DFT results

compound & space group & case & functional & remark & result \\
\hline
the reaction Rh(EtCp)(cod)* → Rh(EtCp)* + cod* on Rh(211) & - & cod: 1,5-cyclooctadiene & r2SCAN+rVV10//rev-vdW-DF2 & this method puts whole depositions too far uphill; an adsorbate's ring lies on the surface, and has nearly left its metal; the slab's lower magnetic state isn't used & reaction energy (each species adsorbed separately) -1.70 eV \\
gaseous CrCp(OH) & - & name: (cyclopentadienyl)(hydroxo)chromium & ωB97M-V//ωB97X-D3(BJ) & not checked against measurements & vertical ionization energy 7.05 eV; adiabatic ionization energy 6.55 eV; adiabatic electron affinity 0.53 eV; anion vertical detachment energy 1.18 eV \\
hydroxylated α-cristobalite SiO$_{2}$(101) (single silanols, 4.9 OH/nm²) & - & band of the skeletal bend at CH bonded to two C and Ru (mixed with the bend of CH bonded to two C and Ru; skeletal bend at Ru bonded to five C and two O; the higher in wavenumber of 2 such; one mode per cell) at the reacting site before the step O-Ru(C5H5)* + H2O + H2O → O-Ru(OH)* + CpH + H2O (earlier: RuCp2 binds at O-H and loses Cp as CpH), cell area 1.6 nm² & rev-vdW-DF2 & not checked against measurements & infrared intensity (per cell, field normal to the surface) 1.3 km/mol \\
BN & F-43m & C on B's site next to O on N's site, charge -1, spin 1/2, about Cs symmetry, nucleus: C with 2 N at 1.43 Å and 1 B at 1.58 Å, part of the defect and with the most spin & hybrid DFT (HSE06) & - & principal ¹³C hyperfine value (smallest in size) 240 MHz; principal ¹³C hyperfine value (middle in size) 240 MHz; principal ¹³C hyperfine value (largest in size) 474 MHz; core-polarization part of the isotropic ¹³C hyperfine coupling -88.2 MHz \\